Compound  Space group  System  Method  Defect emission peak energy [eV]  Classical barrier for nonradiative carrier capture [eV]
Zn4V2O9  P21  In incorporated on the vanadium sublattice  r2SCAN, against HSE06's band edges  1.91  1.09